Mn₃Al₂B₂ (space group #65) was studied in DFT-PBEsol, where its cell volume per atom equals 9.8 Å^3/atom. Within DFT-HSE06, MgZn₃Se₂Te₂ (space group #35) is found to have a cell volume per atom of 26.9 Å^3/atom. Sn3O4 (space group P21/c) was studied in rev-vdW-DF2, where its cell volume per atom equals 16.8 Å^3/atom. Within DFT-PBEsol, TmZnSn₂ (space group #129) is found to have a cell volume per atom of 22.3 Å^3/atom. Within r2SCAN+D3(BJ), ScMoO4F (space group C2/m) (remark: doubtful: it relaxed to a cell whose proportions differ from the given one's by over 8%) is found to have a cell volume per atom of 16.1 Å^3/atom. Zr₃Pt₂NiGe₃ (space group #44) was studied in r2SCAN+rVV10, where its cell volume per atom equals 18.5 Å^3/atom. La₃Co₃Bi (space group #176) was studied in DFT-PBEsol, where its cell volume per atom equals 23.7 Å^3/atom. Ca2Pt2SiGe (space group P21) was studied in DFT-PBEsol, where its cell volume per atom equals 21.5 Å^3/atom. CuSnS3 (space group P21/m) was studied in rev-vdW-DF2, where its cell volume per atom equals 22.4 Å^3/atom. Pt3AuZn4 (space group P4/mmm) was studied in DFT-PBEsol, where its cell volume per atom equals 14.3 Å^3/atom. Within PET-OMat-S (machine-learned potential), HfW₂TiO₈ (space group #71) (remark: doubtful: it relaxed to a cell whose proportions differ from the given one's by over 8%) is found to have a cell volume per atom of 12.1 Å^3/atom. Nb₂FePd (space group #123) was studied in DFT-r2SCAN, where its cell volume per atom equals 15.0 Å^3/atom. Within LAK, YBi₂ScO₆ (space group #1) is found to have a cell volume per atom of 15.7 Å^3/atom. TiCo₂P₂ (space group #139) was studied in DFT-r2SCAN, where its cell volume per atom equals 11.9 Å^3/atom. Ta₃W₅ (space group #155) was studied in MS-B86bl, where its cell volume per atom equals 16.7 Å^3/atom. BaAs (space group #189) was studied in PET-OMat-S (machine-learned potential), where its cell volume per atom equals 37.0 Å^3/atom. Within DFT (LDA), Ta₄Re₃Ir (space group #47) is found to have a cell volume per atom of 15.8 Å^3/atom. CaIn₂TeS₃ (space group #5) was studied in DFT-r2SCAN, where its cell volume per atom equals 28.2 Å^3/atom. Within DFT-HSE06, Ti₂TaSi₄Ge₂ (space group #5) is found to have a cell volume per atom of 14.6 Å^3/atom. Cs₃Rb₂AuBiSb (space group #160) was studied in PET-OMAD-S (machine-learned potential), where its cell volume per atom equals 42.2 Å^3/atom. LuIrAl (space group #189) was studied in PET-OMat-S (machine-learned potential), where its cell volume per atom equals 18.5 Å^3/atom. TiNi₅ (space group #216) was studied in SevenNet-l3i5 (machine-learned potential), where its cell volume per atom equals 11.7 Å^3/atom. Within PET-OMat-S (machine-learned potential), Ba₄Ca₈AlPb₃ (space group #8) is found to have a cell volume per atom of 40.6 Å^3/atom. CsRbPdSe₂ (space group #12) was studied in HSEsol, where its cell volume per atom equals 29.9 Å^3/atom.